formula, symmetry, system, functional, wavenumber of the lowest-lying optical phonon at the Brillouin zone centre (negative if imaginary) [cm^-1]
L12 Pd3Pt, -, -1% biaxial strain in the (001) plane, r2SCAN meta-GGA, 131.4
monoclinic ICl, P21/c, -, r2SCAN+D3(BJ), 24.93